Simulation summary

formula, space group, system, functional, remark, result
Nb2GeSe, Imm2, -, LDA, -, density of states within about 0.4 eV of the Fermi level 0.322 states/eV per atom
NbSn2S3Se3, P3m1, -, rSCAN, -, density of states within about 0.4 eV of the Fermi level 0.219 states/eV per atom
NbMoSe2Te2, P-6m2, -, r2SCAN, "doubtful: the average over energy may be far from the value at the Fermi level itself, and can even change the other way", density of states within about 0.4 eV of the Fermi level 0.486 states/eV per atom
Pa, Fm-3m, "substitutional La dopant, sublattice concentration 1/27", r2SCAN, -, density of states within about 0.4 eV of the Fermi level 1.688 states/eV per atom
HfTiSi4, Amm2, "substitutional Ga impurity at the Si site (site 3 of 4), Ga doping level: 25%", PBEsol, -, density of states within about 0.4 eV of the Fermi level 0.293 states/eV per atom
Hf4TiC2N3, Cm, -, PBEsol, -, density of states within about 0.4 eV of the Fermi level 0.251 states/eV per atom
Hf4TiCrC2N4, Amm2, -, LDA, -, density of states within about 0.4 eV of the Fermi level 0.323 states/eV per atom; spin polarisation near the Fermi level 5.21 %; largest spin moment on one atom 2.171 μB
Nb2AsP, Cm, -, r2SCAN, -, density of states within about 0.4 eV of the Fermi level 0.259 states/eV per atom
NbSiC2, P63mc, "neutral vacant Si site, 32 atoms per supercell", PBEsol, "doubtful: the average over energy may be far from the value at the Fermi level itself, and can even change the other way", density of states within about 0.4 eV of the Fermi level 0.384 states/eV per atom
L10 TiGa, P4/mmm, "neutral vacant Ga site, 32 atoms per supercell", PBEsol, -, density of states within about 0.4 eV of the Fermi level 0.778 states/eV per atom
1T-PdTe2, -, -, PBE, -, density of states within about 0.4 eV of the Fermi level 0.422 states/eV per atom
Zr2Nb3SiCN3, Cm, -, PBEsol, -, density of states within about 0.4 eV of the Fermi level 0.380 states/eV per atom